Task: estimate the ωB97X-D3(BJ) result for the ligand redistribution MoOCl₄(g) + SiH₂Cl₂(g) → MoH(O)Cl₃(g) + SiHCl₃(g).
Answer: length of the newly formed Si–Cl bond in the second product 2.03 Å, Mayer bond order of the second product's new silicon–chlorine bond 1.22 and Hirshfeld charge at the Si center of the second product 0.35 e

Q: What does ωB97X-D3(BJ) give for the gas-phase oxidative addition IrCp + SiH2Cl2 → Ir(SiH2Cl)CpCl?
A: The Si···Cl separation in the product after cleavage of this bond is 3.12 Å, the Mayer bond order of the broken Si-Cl bond in the product is 0.06, the r(Ir–Si) for the bond formed in the product is 2.34 Å, the Mayer bond order of the new Ir-Si bond in the product is 0.97, the r(Ir–Cl) for the bond formed in the product is 2.26 Å and the Mayer bond order of the new Ir-Cl bond in the product is 0.91.

Task: estimate the B3LYP-D4/C-PCM result for the transition state in the aqueous cleavage of the Si-Cl bond of Si(OSiH3)3-Cl (a cluster model of SiO2 with leftover Cl) by OH⁻ (3 further explicit waters, etchant at 1 mol/L, direct path with no adduct; at this point: Si-O forms and Si-Cl breaks).
Answer: Si–Cl(leaving group) distance 2.127 Å, magnitude of the imaginary vibrational frequency 108 cm-1, length of the partially formed Si-O bond 2.588 Å and entering group–reaction centre–leaving group angle 178 degrees

Q: What does B3LYP-D4/C-PCM give for the intermediate in the aqueous cleavage of the Si-Cl bond of Si(OSiH3)2(OH)-Cl (a cluster model of SiO2 with leftover Cl) by acid hydrolysis with H3O⁺ (3 further explicit waters, etchant at 1 mol/L, associative path; at this point: adduct)?
A: The Si–Cl(leaving group) distance is 2.305 Å.

Q: What does ωB97X-D3(BJ) give for the ligand redistribution SiHCl₃(g) + Al(CH₃)₃(g) → SiHCl₂CH₃(g) + Al(CH₃)₂Cl(g)?
A: The Si–Cl bond distance (reacting bond, first reactant) is 2.03 Å, the MBO(Si–Cl) for the reacting bond in the first reactant is 1.22, the Hirshfeld charge of Si in the first reactant is 0.35 e, the length of the reacting Al–C bond in the second reactant is 1.96 Å, the BO_Mayer(Al–C) of the reacting bond in reactant 2 is 1.05 and the Hirshfeld charge of the aluminum atom in the second reactant is 0.59 e.

Task: estimate the ωB97X-D3(BJ) result for gaseous SiCl2(NMe3)⁺ (doublet, cation of: dichloro(trimethylamine)silicon).
Answer: centre-to-ligand Si–Cl distance 2.010 Å, silicon–nitrogen distance 1.894 Å, θ(Cl–Si–Cl) 113 degrees and angle between the Si–Cl and Si–N bonds 106 degrees

Q: What does B3LYP-D4/C-PCM give for the second transition state in the aqueous cleavage of the Si-Cl bond of SiCl2(OH)-Cl by OH⁻ (3 further explicit waters, etchant at 1 mol/L, associative path; at this point: Si-Cl breaks and 3 H transfers)?
A: The Si–Cl(leaving group) distance is 2.691 Å and the magnitude of the imaginary vibrational frequency is 140 cm-1.

Q: What does ωB97X-D3(BJ) give for the transition state for the gas-phase silylation reaction ScCl₃ + Si₂H₆ → Sc(SiH₃)Cl₂ + SiH₃Cl (singlet-state reaction)?
A: The r_Si–Cl (forming bond) is 2.25 Å and the Mayer bond order (MBO) of the Si–Cl bond being formed is 0.72.

Q: What does ωB97X-D3(BJ) give for the gas-phase insertion SiHCl3 + SiF2 → SiHCl2SiClF2?
A: The Si–Cl bond distance (reacting bond, first reactant) is 2.03 Å, the MBO(Si–Cl) for the reacting bond in the first reactant is 1.22 and the Hirshfeld charge of Si in the first reactant is 0.35 e.

Q: What does ωB97X-D3(BJ) give for an intermediate of the gas-phase reaction SiCl(CH3)3 + Si(NH2)4 → Si(CH3)3(NH2) + SiCl(NH2)3 (singlet, whose only reacting bonds are the old Si-N and the new Si-N; second reactant: a molecular model of an amino group; surface modeled: silicon nitride)?
A: The distance between the Si and Cl atoms that become bonded in the reaction is 3.41 Å and the Mayer bond index of the Si-Cl bond that the reaction creates is 0.11.

Q: What does ωB97X-D3(BJ) give for the gas-phase ligand exchange SiCl4 + AlH3 → SiHCl3 + AlH2Cl?
A: The Si–Cl bond distance (reacting bond, first reactant) is 2.02 Å, the MBO(Si–Cl) for the reacting bond in the first reactant is 1.25, the Hirshfeld charge of Si in the first reactant is 0.34 e, the length of the reacting Al–H bond in the second reactant is 1.59 Å, the BO_Mayer(Al–H) of the reacting bond in reactant 2 is 0.95 and the Hirshfeld charge of the aluminum atom in the second reactant is 0.49 e.

Task: estimate the ωB97X-D3(BJ) result for the product-side complex on the gas-phase pathway from MoCl₅ + Si(NH₂)₄ to Mo(NH₂)Cl₄ + SiCl(NH₂)₃ (doublet; second reactant: a molecular model of an amino group; surface modeled: silicon nitride).
Answer: distance between the Si and Cl atoms that become bonded in the reaction 2.05 Å and Mayer bond index of the Si-Cl bond that the reaction creates 1.15